Calculated properties

Task: estimate the r²SCAN+U+rVV10 result for Cu2HgO4 (I41/a).
Answer: energy of formation -0.6 eV per atom

Q: What does r²SCAN+rVV10 give for F₂O₂Sn₃ (No. 62)?
A: The energy of formation is -1.8 eV per atom.

Task: estimate the r²SCAN+rVV10 result for Ca2Y2O5 (R-3m).
Answer: energy of formation -3.6 eV per atom

Q: What does DFT (r2SCAN) give for Mo7CuCd2 (C2/m)?
A: The energy of formation is 0.1 eV per atom.